## In3PdCa3Ge2 (10-10) [P-62m], 12.6 Å thick
HSE06 results
calculated bandgap: 0.00 eV

## Ca2SF2, (11-20) slab, thickness ≈ 10 Å, indices referred to the ordered cell, Pb substituted for the outermost Ca
HSEsol results
calculated bandgap: 3.07 eV

## CuCoC8N12 [Cmmm]
HSEsol results
remark: not the ground state; doubtful
calculated bandgap: 2.64 eV

## Cd5OS4 (100) [I-4m2], 4.1 Å thick
HSE06 results
remark: doubtful: the cells may differ in a second way, such as a distortion that only some of them made, so their differences needn't come from the stated change
calculated bandgap: 2.48 eV